PBE+D3(BJ) run on monoclinic NbOBrI in C2, No. 5 (remark: without LO-TO splitting) finished: highest Γ-point phonon frequency = 457 1/cm
rVV10 run on GeBiSbTe4 in R3m (remark: without LO-TO splitting) finished: highest Γ-point phonon frequency = 162 1/cm
PBEsol run on rhombohedral ordered AlP0.5As0.5 in R3m, No. 160 (remark: without LO-TO splitting) finished: highest Γ-point phonon frequency = 417 1/cm
LDA run on monoclinic PdPtSe2S2 in P2_1/c, No. 14 (remark: without LO-TO splitting) finished: highest Γ-point phonon frequency = 428 1/cm
LDA run on trigonal MoHfCN in P3m1, No. 156 (remark: without LO-TO splitting) finished: highest Γ-point phonon frequency = 734 1/cm
PET-OMAD-S+D3(BJ) (machine-learned potential) run on hexagonal MoSeTe in P6_3mc, No. 186 (remark: without LO-TO splitting) finished: highest Γ-point phonon frequency = 328 1/cm
PET-MAD-S 1.6 (machine-learned potential) run on monoclinic tetratantalum hafnium pentacarbide in C2/m, No. 12 (remark: without LO-TO splitting) finished: highest Γ-point phonon frequency = 631 1/cm
PBEsol run on monoclinic W3Ge2Si4 in C2/m, No. 12 (remark: without LO-TO splitting) finished: highest Γ-point phonon frequency = 413 1/cm
CHGNet 0.3.0+D3(BJ) (machine-learned potential) run on monoclinic ordered W0.5Mo0.5O2 in Cm, No. 8 (remark: without LO-TO splitting) finished: highest Γ-point phonon frequency = 650 1/cm
PET-MAD-S 1.6 (machine-learned potential) run on rhombohedral ordered GaP0.6As0.4 in R3m, No. 160 (remark: without LO-TO splitting) finished: highest Γ-point phonon frequency = 374 1/cm
rigid-ion Morse (force field) run on rhombohedral AlZnScO4 in R3m, No. 160 (remark: without LO-TO splitting) finished: highest Γ-point phonon frequency = 1052 1/cm
PET-OMat-S+D3(BJ) (machine-learned potential) run on monoclinic SnZrS4 in P2/m, No. 10 (remark: without LO-TO splitting) finished: highest Γ-point phonon frequency = 332 1/cm